DFT results

1. MoRu7 (P-6m2): r2SCAN meta-GGA formation energy 0.0 eV/atom
2. orthorhombic Be7N9OP3 (Pmc21, No. 26): r2SCAN+rVV10 bulk modulus 234 GPa
3. monoclinic Hf2N3Y2 (C2/m, No. 12): r2SCAN meta-GGA bulk modulus 166 GPa
4. monoclinic barium metagermanate (BaGeO3) (P21/c, No. 14): r2SCAN meta-GGA bulk modulus 60 GPa